At the HSE06+D3 level, C$_{2}$H$_{4}$N$_{2}$Se$_{2}$ (P2$_{1}$/c, no. 14) shows an average first-shell bond length around the Se site of 1.796 Å.